DFT results

formula  symmetry  method  remark  net moment [μB/atom]
BaZn$_2$S$_3$  Cmc2$_1$, #36  r²SCAN  -  0.00
NiSi$_2$Sb  C2/m, #12  r2SCAN+rVV10  -  0.00
Ti2MoCr  P4/nmm  r²SCAN  the magnetic order is undecided  0.00
ScNiCuAl  F-43m  r²SCAN  -  0.00
Y$_2$Fe$_3$RhGe$_4$  P-4m2, #115  PBEsol  -  0.00
MgZrSe3  C2/m  r2SCAN+rVV10  -  0.00
Hf2IrCu  Fm-3m  r²SCAN  -  0.00
K$_7$Ba$_2$Ta$_3$Se$_{15}$  P2$_1$, #4  rev-vdW-DF2  -  0.00
HgIn$_2$GeAs$_4$  I-4, #82  r²SCAN  -  0.00
Ba$_3$NiPd$_5$  Imm2, #44  PBEsol  -  0.00
CuCrTiO$_4$  P-1, #2  r2SCAN+U  the magnetic order is undecided  0.00
Pt$_3$RhO$_5$  P2/m, #10  r2SCAN+rVV10  -  0.03
Ti$_7$B$_3$  P2$_1$/m, #11  r²SCAN  -  0.00
CoNi2P  I-4  PBEsol  -  0.00
SrMn$_2$Co$_2$Ga$_2$Ge$_2$  P4mm, #99  r²SCAN  -  0.00
HfSbSiSe$_6$  P-1, #2  r2SCAN+rVV10  -  0.00